{"formula": "1T-HfSe₂", "case": "Nb_Hf defect, 1-in-9 replacement", "xc": "PBEsol", "remark": "doubtful", "net spin moment of the cell [μB]": 0.274, "largest spin moment on one atom [μB]": 0.107}
{"formula": "ZrV₂N₃", "sg": "P3̄m1", "xc": "PBE", "density of states within about 0.2 eV of the Fermi level [states/eV per atom]": 0.688}